DFT results

- zinc blende ZnS, Pt interstitial defect (Pt$_{i}$): r²SCAN with HSE06 band edges (remark: a lower state may be missing; such peaks were too low in GaN) emission peak if radiative (electron capture at charge +1) 2.20 eV
- cubic Sc$_2$O$_3$ (Ia$\bar{3}$), Ag interstitial defect (Ag$_{i}$): r²SCAN with HSE06 band edges (remark: a lower state may be missing; the guest may have taken a host atom's site; such peaks were too low in GaN) emission peak if radiative (hole capture at charge -1) 2.67 eV
- cubic MgZn$_3$Se$_4$ (P$\bar{4}$3m), C substitutional on Zn (C$_{Zn}$), atomically ordered alloy: r²SCAN with HSE06 band edges (remark: such peaks were too low in GaN) emission peak if radiative (hole capture at charge 0) 0.81 eV
- zircon-type ZrSiO$_4$, Cd substitutional on Si (Cd$_{Si}$): r²SCAN with HSE06 band edges (remark: such peaks were too low in GaN) emission peak if radiative (electron capture at charge -1) 3.66 eV
- monoclinic ZrO2 (P21/c), interstitial C: r²SCAN with HSE06 band edges (remark: a lower state may be missing; such peaks were too low in GaN) emission peak if radiative (hole capture at charge -2) 2.25 eV
- monoclinic InAl$_7$N$_8$ (Cm), vanadium substitutional on In, atomically ordered alloy: r²SCAN with HSE06 band edges (remark: such peaks were too low in GaN; this method missed its lab check on levels) emission peak if radiative (hole capture at charge 0) 1.83 eV
- cubic Dy$_2$O$_3$ (Ia$\bar{3}$), Sr substitutional on Dy (Sr$_{Dy}$), 8a site, CN = 6 (O), d$_{avg}$ = 2.28 Å: r²SCAN with HSE06 band edges + a polaron self-interaction correction (remark: a charge may not be stable; such peaks were too low in GaN; this method missed its lab check on levels) emission peak if radiative (electron capture at charge 0) 3.47 eV
- cubic SrTiO3 (Pm-3m), Re on Sr's site: r²SCAN with HSE06 band edges (remark: an unsure finite-size correction; such peaks were too low in GaN) emission peak if radiative (electron capture at charge +5) 0.95 eV
- Mg3CdTe4 (P-43m), Rh on Mg's site, an ordered alloy: r²SCAN+rVV10 with HSE06 band edges (remark: such peaks were too low in GaN) emission peak if radiative (hole capture at charge -1) 1.59 eV
- 2H-MoTe$_2$, Ni substitutional on Mo (Ni$_{Mo}$): r²SCAN+rVV10 with HSE06 band edges (remark: such peaks were too low in GaN; this method missed its lab check on levels) emission peak if radiative (electron capture at charge +1) 0.69 eV
- cubic InAl$_3$As$_4$ (P$\bar{4}$3m), C interstitial defect (C$_{i}$), atomically ordered alloy: r²SCAN with HSE06 band edges (remark: a lower state may be missing; such peaks were too low in GaN) emission peak if radiative (electron capture at charge +1) 0.75 eV
- luzonite Ga$_3$AlAs$_4$ (P$\bar{4}$3m), Cr substitutional on Ga (Cr$_{Ga}$), atomically ordered alloy: r²SCAN with HSE06 band edges (remark: such peaks were too low in GaN; this method missed its lab check on levels) emission peak if radiative (hole capture at charge -1) 0.77 eV